DFT results

| formula | space group | system | method | volume per atom [Å^3/atom] |
|---|---|---|---|---|
| AlMn₂Nb | Fm3̄m, no. 225 | +0.5% isotropic strain within the (001) plane | SevenNet-0 (machine-learned potential) | 13.6 |